First-principles data

Mg2GeZnO4 (space group Amm2) / PBE / hole mass (harmonic mean over directions): 2.188 m_e
H2TeO4 (space group P212121), -2.25% biaxial strain in the (001) plane / rev-vdW-DF2 / energy relative to the unstrained cell: 2.209 meV/atom / mean in-plane stress, positive in tension: -1.116 GPa